PBEsol gives L10 CuAu in P4/mmm, tetragonal (+1% biaxial strain in the (001) plane) (remark: without LO-TO splitting) a highest zone-center phonon of 202 cm-1.